Computed values

compound  space group  method  result
ScZrCu  I4mm, #107  r²SCAN  resistivity times mean free path along worst axis 30.3 ×10⁻¹⁶ Ω m²; spin polarisation of current 10 %
Y₃GaN₂  P6₃/mmc, #194  r²SCAN  resistivity times mean free path along worst axis 152 ×10⁻¹⁶ Ω m²
Sc₃Ir₆Si₅  Pmmn, #59  r²SCAN  resistivity times mean free path along worst axis 49.8 ×10⁻¹⁶ Ω m²
VRu2Pd  P4/mmm  r²SCAN  resistivity times mean free path along worst axis 7.84 ×10⁻¹⁶ Ω m²
Ni₆AlB₃  Cmc2₁, #36  r²SCAN  resistivity times mean free path along worst axis 20.8 ×10⁻¹⁶ Ω m²
ScMg₂ZrCu₂Au₂  P4̄m2, #115  r²SCAN  resistivity times mean free path along worst axis 11.9 ×10⁻¹⁶ Ω m²
Y₆Zn₂Bi  Immm, #71  r²SCAN  resistivity times mean free path along worst axis 74.1 ×10⁻¹⁶ Ω m²
InGaSn4  Immm  r²SCAN  resistivity times mean free path along worst axis 9.63 ×10⁻¹⁶ Ω m²
Mg₂CuGa₆  C2/m, #12  r²SCAN  resistivity times mean free path along worst axis 13.2 ×10⁻¹⁶ Ω m²
Ba₄YRe₂O₁₂  R3̄m, #166  r²SCAN  resistivity times mean free path along worst axis 114 ×10⁻¹⁶ Ω m²; spin polarisation of current 99 %
TiFePt₁₄  P4/mmm, #123  r²SCAN  resistivity times mean free path along worst axis 10.3 ×10⁻¹⁶ Ω m²; spin polarisation of current -3 %
LaNiCuGa2  P4/nmm  r²SCAN  resistivity times mean free path along worst axis 22.7 ×10⁻¹⁶ Ω m²
Na₃U₂NpN₆  C2/m, #12  r²SCAN  resistivity times mean free path along worst axis 400 ×10⁻¹⁶ Ω m²; spin polarisation of current 100 %
SrPd₄In₈  I4/mmm, #139  r²SCAN  resistivity times mean free path along worst axis 21.1 ×10⁻¹⁶ Ω m²
ZrPd6In5  Immm  r²SCAN  resistivity times mean free path along worst axis 32.7 ×10⁻¹⁶ Ω m²
SrLa₃Ni₈  R3m, #160  r²SCAN  resistivity times mean free path along worst axis 18.6 ×10⁻¹⁶ Ω m²